According to r²SCAN+D3(BJ)+SOC, triclinic Hf3STe2Se3 (P1, #1) (remark: doubtful: it includes the strain energy of another functional's geometry) has an energy of mixing ΔE_mix (reference states: Hf3SSe5 and Hf3STe5, both in space group R3) of 7.205 meV per atom.